Calculated properties

HfTiMnRh (P4mm); DFT-PBEsol; E_f: -0.6 eV per atom
Sc2GaAl3N6 (scandium gallium aluminum nitride) (P3m1); DFT-PBEsol; E_f: -1.3 eV per atom
V4AuCuC2 (vanadium gold copper carbide) (P-6m2); DFT-PBEsol; E_f: -0.4 eV per atom
Pb2AlNbO6 (lead aluminum niobium oxide) (I4/m); SevenNet-l3i5 (machine-learned potential); E_f: -2.1 eV per atom
NbSn3S7Se (P3m1); DFT (LDA) (remark: doubtful: it includes the strain energy of another functional's geometry); E_f: -0.6 eV per atom
CsAcO2 (cesium actinium oxide) (P63/mmc); DFT (LDA); E_f: -2.8 eV per atom
La3YS6 (lanthanum yttrium sulfide) (P3m1); DFT (LDA); E_f: -2.2 eV per atom
PtGe4S2Se3 (R3m); DFT-r2SCAN; E_f: -0.1 eV per atom